Calculated properties

r2SCAN with semicore states predicts that an In atom (bonded to 5 O at 2.05 to 2.30 Å) in amorphous In-Ga mixed oxide with a molar In-to-Ga ratio of 3:1 (defect-free, quenched sample 6) (remark: such values missed their lab check, which had only other elements; a learned potential made the glass; the sign means little, as η is near 1) has a C_Q(¹¹⁵In) of 293 MHz.

HSE06 on r2SCAN geometries predicts that an In atom (bonded to 5 O and 1 H; to 6 O without the defect; 2.12 Å from the defect) at an O vacancy holding one H (charge +1; as H on metal; the missing O was bonded to 2 In and 2 Zn; nearest metals Zn at 1.9 Å, Zn at 1.9 Å, In at 2.1 Å, In at 2.5 Å and Zn at 3.7 Å) in a-InGaZnO (In:Ga:Zn = 3:1:1) (remark: such values missed their lab check, which had only other elements; a learned potential made the glass) has a C_Q(¹¹⁵In) of -214 MHz.

HSE06 on r2SCAN geometries predicts that an In atom (bonded to 5 O and 1 H; to 6 O without the defect; 1.92 Å from the defect) at an O vacancy holding two H (charge 0; as two H on metals; the missing O was bonded to 2 In and 2 Ga; nearest metals Ga at 1.6 Å, Ga at 1.9 Å, In at 2.9 Å, In at 3.4 Å and In at 3.5 Å) in amorphous In-Ga-Zn oxide (In:Ga:Zn = 3:2:1) (remark: such values missed their lab check, which had only other elements; a learned potential made the glass; includes a lasting rearrangement of the glass) has a C_Q(¹¹⁵In) of -300 MHz.

r2SCAN with semicore states gives an In atom (bonded to 5 O at 2.08 to 2.17 Å) in a-InGaZnO (In:Ga:Zn = 2:3:1) (defect-free, quenched sample 7) (remark: such values missed their lab check, which had only other elements; a learned potential made the glass; the sign means little, as η is near 1) a C_Q(¹¹⁵In) of 172 MHz.

r2SCAN with semicore states gives an In atom (bonded to 5 O at 2.09 to 2.31 Å) in amorphous In-Ga-Zn oxide (In:Ga:Zn = 10:1:1) (defect-free, quenched sample 5) (remark: such values missed their lab check, which had only other elements; a learned potential made the glass) a C_Q(¹¹⁵In) of 264 MHz.

LAK on r2SCAN geometries gives an In atom (with a share of the trapped electrons; neighbours O at 2.15, 2.20, 2.25 and 2.29 Å; nearest metal In at 2.90 Å; 2.04 Å from the defect) at an O vacancy holding one H (charge -1; as H on metal; the missing O was bonded to 4 In; nearest metals In at 1.6 Å, In at 2.0 Å, In at 2.3 Å, In at 2.7 Å and In at 3.8 Å) in a-InGaZnO (In:Ga:Zn = 4:1:1) (remark: such values missed their lab check, which had only other elements; a learned potential made the glass; it may ionize in a larger cell; metals trap two of the electrons, and in HSE06 such forms are almost never as stable as charge +1; the sign means little, as η is near 1) a C_Q(¹¹⁵In) of 305 MHz and an asymmetry η_Q of the quadrupole coupling tensor of 0.97.

HSE06 on r2SCAN geometries predicts that an In atom (bonded to 5 O; to 6 O without the defect; 1.99 Å from the defect) at an O vacancy (charge 0; the missing O was bonded to 3 In and 1 Ga; nearest metals Ga at 1.8 Å, In at 2.0 Å, In at 2.0 Å, In at 2.8 Å and In at 3.6 Å) in amorphous In-Ga mixed oxide with a molar In-to-Ga ratio of 1:2 (remark: such values missed their lab check, which had only other elements; a learned potential made the glass) has a C_Q(¹¹⁵In) of 299 MHz.

LAK on r2SCAN geometries gives an In atom (with a share of the trapped electrons; neighbours O at 2.20, 2.23, 2.25 and 2.27 Å; nearest metal Ga at 2.69 Å; 4.38 Å from the defect) at interstitial H (charge -1; as a hydroxyl; nearest metals Ga at 2.4 Å, Ga at 2.7 Å, Ga at 2.7 Å, Zn at 2.7 Å and Zn at 2.7 Å) in a-InGaZnO (In:Ga:Zn = 1:3:2) (remark: such values missed their lab check, which had only other elements; a learned potential made the glass; metals trap two of the electrons, and in HSE06 such forms are almost never as stable as charge +1; includes a lasting rearrangement of the glass) a C_Q(¹¹⁵In) of -218 MHz and an asymmetry η_Q of the quadrupole coupling tensor of 0.71.

HSE06 on r2SCAN geometries gives an In atom (bonded to 5 O; to 6 O without the defect; 2.17 Å from the defect) at an O vacancy (charge 0; the missing O was bonded to 3 In and 1 Zn; nearest metals Zn at 1.7 Å, In at 2.0 Å, In at 2.2 Å, In at 2.8 Å and Zn at 3.0 Å) in a-InGaZnO (In:Ga:Zn = 5:1:3) (remark: such values missed their lab check, which had only other elements; a learned potential made the glass; it may ionize in a larger cell) a C_Q(¹¹⁵In) of 146 MHz.

LAK on r2SCAN geometries gives an In atom (bonded to 5 O at 2.04 to 2.23 Å) (the lower in coupling of 2 such) in amorphous In-Zn mixed oxide with a molar In-to-Zn ratio of 5:1 (defect-free, quenched sample 5) (remark: such values missed their lab check, which had only other elements; a learned potential made the glass) a C_Q(¹¹⁵In) of 63 MHz.

HSE06 on r2SCAN geometries predicts that an In atom (bonded to 4 O; to 5 O without the defect; 2.13 Å from the defect) at an O vacancy (charge 0; the missing O was bonded to 2 In and 1 Zn; nearest metals In at 1.6 Å, Zn at 1.6 Å, In at 2.1 Å, Zn at 2.9 Å and Zn at 3.2 Å) in amorphous In-Zn oxide (In:Zn = 1:2) (remark: such values missed their lab check, which had only other elements; a learned potential made the glass) has a C_Q(¹¹⁵In) of 250 MHz.

r2SCAN meta-GGA predicts that an In atom (bonded to 5 O; 3.95 Å from the defect) at interstitial H (charge -1; as H on metal; nearest metals In at 1.7 Å, Zn at 1.8 Å, In at 2.1 Å, In at 3.3 Å and In at 3.4 Å) in amorphous In-Zn mixed oxide with a molar In-to-Zn ratio of 2:1 (remark: such values missed their lab check, which had only other elements; a learned potential made the glass; usually not the lowest form at this charge) has a C_Q(¹¹⁵In) of -246 MHz and an asymmetry η_Q of the quadrupole coupling tensor of 0.42.

r2SCAN with semicore states predicts that an In atom (bonded to 5 O at 2.11 to 2.34 Å) in a-InGaZnO (In:Ga:Zn = 1:2:1) (defect-free, quenched sample 6) (remark: such values missed their lab check, which had only other elements; a learned potential made the glass) has a C_Q(¹¹⁵In) of 225 MHz.

r2SCAN meta-GGA predicts that an In atom (bonded to 5 O; 3.52 Å from the defect) at an O vacancy holding one H (charge +1; as H on metal; the missing O was bonded to 4 In; nearest metals In at 2.3 Å, In at 2.4 Å, In at 2.5 Å, In at 2.6 Å and In at 3.5 Å) in In2O3 in the amorphous phase (remark: such values missed their lab check, which had only other elements; a learned potential made the glass) has a C_Q(¹¹⁵In) of 246 MHz and an asymmetry η_Q of the quadrupole coupling tensor of 0.08.

LAK on r2SCAN geometries predicts that an In atom (bonded to 4 O and 1 H; to 5 O without the defect; 2.03 Å from the defect) at an O vacancy with one H 4.3 Å away (charge -1; as H on metal; the missing O was bonded to 1 In and 2 Ga; the metals nearest to the vacant site are Ga at 1.6 Å, Ga at 1.7 Å, In at 1.8 Å, Ga at 2.7 Å and Ga at 4.2 Å) in amorphous In-Ga mixed oxide with a molar In-to-Ga ratio of 1:1 (remark: such values missed their lab check, which had only other elements; a learned potential made the glass; metals trap two of the electrons, and in HSE06 such forms are almost never as stable as charge +1; the sign means little, as η is near 1) has a C_Q(¹¹⁵In) of 105 MHz.

r2SCAN meta-GGA gives an In atom (bonded to 6 O; 3.98 Å from the defect) at an O vacancy (charge +2; the missing O was bonded to 4 Zn; nearest metals Zn at 1.9 Å, Zn at 1.9 Å, Zn at 2.1 Å, Zn at 2.3 Å and Zn at 3.4 Å) in amorphous In-Zn mixed oxide with a molar In-to-Zn ratio of 1:5 (remark: such values missed their lab check, which had only other elements; a learned potential made the glass; includes a lasting rearrangement of the glass; the sign means little, as η is near 1) a C_Q(¹¹⁵In) of -69 MHz and an asymmetry η_Q of the quadrupole coupling tensor of 0.90.

r2SCAN meta-GGA predicts that an In atom (bonded to 5 O; 3.38 Å from the defect) at an O vacancy holding one H (charge -1; as H on metal; the missing O was bonded to 2 In and 1 Ga; nearest metals Ga at 1.6 Å, In at 1.6 Å, In at 2.8 Å, Ga at 3.2 Å and Zn at 3.5 Å) in a-InGaZnO (In:Ga:Zn = 2:1:2) (remark: such values missed their lab check, which had only other elements; a learned potential made the glass; it may ionize in a larger cell; metals trap two of the electrons, and in HSE06 such forms are almost never as stable as charge +1) has a C_Q(¹¹⁵In) of -261 MHz and an asymmetry η_Q of the quadrupole coupling tensor of 0.86.

LAK on r2SCAN geometries gives an In atom (bonded to 5 O; to 6 O without the defect; 2.37 Å from the defect) at an O vacancy (charge +2; the missing O was bonded to 4 In; nearest metals In at 2.2 Å, In at 2.4 Å, In at 2.6 Å, In at 2.7 Å and In at 3.5 Å) in amorphous In-Ga mixed oxide with a molar In-to-Ga ratio of 2:1 (remark: such values missed their lab check, which had only other elements; a learned potential made the glass) a C_Q(¹¹⁵In) of 305 MHz.

r2SCAN meta-GGA predicts that an In atom (neighbours O at 2.00, 2.13 and 2.15 Å; H at 1.73 Å; nearest metal Zn at 3.29 Å; 1.73 Å from the defect) at an O vacancy with one H 3.5 Å away (charge -1; as H on metal; the missing O was bonded to 3 In and 1 Zn; the metals nearest to the vacant site are Zn at 1.5 Å, Zn at 1.7 Å, Zn at 1.8 Å, Zn at 2.4 Å and Zn at 3.2 Å) in amorphous InGaZnO4 (remark: such values missed their lab check, which had only other elements; a learned potential made the glass; metals trap two of the electrons, and in HSE06 such forms are almost never as stable as charge +1; includes a lasting rearrangement of the glass) has a C_Q(¹¹⁵In) of -414 MHz and an asymmetry η_Q of the quadrupole coupling tensor of 0.25.

HSE06 on r2SCAN geometries predicts that an In atom (bonded to 5 O and 1 H; to 5 O without the defect; 2.08 Å from the defect) at an O vacancy holding one H (charge -1; as H on metal; the missing O was bonded to 3 In and 1 Zn; nearest metals In at 2.0 Å, In at 2.0 Å, Zn at 2.3 Å, In at 2.7 Å and Zn at 3.2 Å) in amorphous In-Ga-Zn oxide (In:Ga:Zn = 4:2:3) (remark: such values missed their lab check, which had only other elements; a learned potential made the glass; it may ionize in a larger cell; metals trap two of the electrons, and in HSE06 such forms are almost never as stable as charge +1) has a C_Q(¹¹⁵In) of 204 MHz.

LAK on r2SCAN geometries predicts that an In atom (neighbours O at 2.06, 2.06, 2.11, 2.22 and 2.25 Å; nearest metal Zn at 3.11 Å; 2.53 Å from the defect) at interstitial H (charge +1; as a hydroxyl; nearest metals Zn at 2.5 Å, In at 2.5 Å, In at 2.8 Å, In at 2.9 Å and Ga at 2.9 Å) in a-InGaZnO (In:Ga:Zn = 3:1:2) (remark: such values missed their lab check, which had only other elements; a learned potential made the glass) has a C_Q(¹¹⁵In) of 324 MHz and an asymmetry η_Q of the quadrupole coupling tensor of 0.62.

HSE06 on r2SCAN geometries gives an In atom (bonded to 6 O; 3.93 Å from the defect) at an O vacancy holding one H (charge +1; as H on metal; the missing O was bonded to 1 Ga and 3 Zn; nearest metals Zn at 1.8 Å, Zn at 2.0 Å, Zn at 2.3 Å, Ga at 2.9 Å and Zn at 3.4 Å) in a-InGaZnO (In:Ga:Zn = 2:1:3) (remark: such values missed their lab check, which had only other elements; a learned potential made the glass) a C_Q(¹¹⁵In) of -381 MHz.